Relaxed structures from a DFT study of the gas-phase oxidative addition NiCl2 + HBr → NiHBrCl2

They can include metastable forms and fragments. Learned potentials proposed many of the starting structures.

A free molecule (1 Br, 2 Cl, 1 H and 1 Ni atoms, singlet), relaxed in ωB97X-D3(BJ):
5
pbc="F F F"
Ni -0.168 0.039 0.047
Br 2.267 0.255 0.353
Cl -1.329 1.113 1.393
Cl 0.742 -1.167 -1.467
H -1.513 -0.241 -0.327

A free molecule (1 Br, 2 Cl, 1 H and 1 Ni atoms, triplet), relaxed in ωB97X-D3(BJ):
5
pbc="F F F"
Ni 0.017 -0.069 0.169
Br -0.686 1.751 -1.348
Cl -0.31 0.271 2.189
Cl 0.487 -0.711 -1.816
H 0.493 -1.242 0.805
